DFT results

At the r2SCAN with spin–orbit coupling + Boltzmann transport with a constant mean free path level, HfPtAl (space group P6̄2c) (r2SCAN structure) (remark: the same calculation in r2SCAN missed its lab check; so anisotropic that a polycrystal's value can lie far from the mean) shows a Hall carrier concentration nH at 295 K (from the magnitude of the mean RH) of 0.742 ×10²² cm⁻³ and a μH(295 K) per nm of mean free path of 2.23 cm²/(V s).

At the transition-state theory on rev-vdW-DF2//r2SCAN+rVV10 level, the reaction FC6H4NH2 → C6H5FN* + H* (by N-H scission) on bare Ru(0001) slab (1.01 nm² cell, gas at 10 Pa) (remark: this method missed its lab check on sticking probabilities; with estimated vibrations) shows a log10 of the rate constant from the adsorbed state in s⁻¹ at 250 °C of 5.8.